DFT results

| crystal | symmetry | theory | electronic DOS at the Fermi energy [per eV per atom] |
|---|---|---|---|
| cubic ScNbFe4 | No. 216 | r2SCAN meta-GGA | 0.70 |
| Sr3Au2Ge4 | C2/m | r2SCAN meta-GGA | 0.37 |
| tetragonal Sr2Pt4ZnGa3 | No. 115 | r2SCAN meta-GGA | 0.48 |
| orthorhombic CaCu5Al2 | No. 71 | r2SCAN meta-GGA | 0.38 |
| orthorhombic CaSn | No. 63 | r2SCAN meta-GGA | 0.39 |
| hexagonal Hf3Au2In3 | No. 189 | r2SCAN meta-GGA | 0.56 |
| monoclinic Li3CuP3 | No. 12 | r2SCAN meta-GGA | 0.18 |
| orthorhombic Cu2AgZn | No. 59 | r2SCAN meta-GGA | 0.25 |
| tetragonal CaPd4Sb2 | No. 136 | r2SCAN meta-GGA | 0.50 |
| ZrCoRuSn | F-43m | r2SCAN meta-GGA | 0.34 |
| cubic Nb3Mo13 | No. 221 | r2SCAN meta-GGA | 0.52 |
| monoclinic Pd8B2As | No. 12 | r2SCAN meta-GGA | 0.39 |
| orthorhombic Zr4PN2 | No. 63 | r2SCAN meta-GGA | 0.41 |
| orthorhombic La5P4Te | No. 71 | r2SCAN+rVV10 | 0.23 |
| tetragonal Y8Sn5Sb | No. 82 | r2SCAN meta-GGA | 0.66 |
| orthorhombic MgMoB4 | No. 71 | r2SCAN meta-GGA | 0.22 |
| SrBiO3 | R-3 | r2SCAN meta-GGA | 0.073 |
| tetragonal CaYIn2 | No. 123 | r2SCAN meta-GGA | 0.49 |
| trigonal ZrTiFe4 | No. 164 | r2SCAN meta-GGA | 0.54 |
| tetragonal Sr2NiRh3As4 | No. 115 | r2SCAN meta-GGA | 0.61 |
| orthorhombic Ba2HgF8 | No. 71 | r2SCAN meta-GGA | 0.56 |
| cubic TaNbCrRu | No. 216 | r2SCAN meta-GGA | 0.32 |
| monoclinic SrMg3Pt2 | No. 12 | r2SCAN meta-GGA | 0.32 |
| tetragonal La3Ni4P4O2 | No. 139 | r2SCAN meta-GGA | 0.39 |
| tetragonal Ti3Fe2Rh | No. 123 | r2SCAN meta-GGA | 0.44 |
| Sc4ZrCu | P4/mmm | r2SCAN meta-GGA | 1.21 |
| rhombohedral SnBi3 | No. 166 | r2SCAN+rVV10 | 0.37 |
| cubic Sc6Cu16Al7 | No. 225 | r2SCAN meta-GGA | 0.39 |
| hexagonal HoCuIn | No. 189 | r2SCAN meta-GGA | 0.35 |
| Ta5Al4 | P63/mcm | r2SCAN meta-GGA | 0.33 |
| HoNiGe | Pnma | r2SCAN meta-GGA | 0.54 |
| hexagonal Zr6PdP2 | No. 189 | r2SCAN meta-GGA | 0.73 |